{"formula": "gaseous Al(OSi(OH)(OSiH3)2)(CH3)2", "xc": "ωB97X-D3(BJ)", "electric dipole moment [D]": 2.28}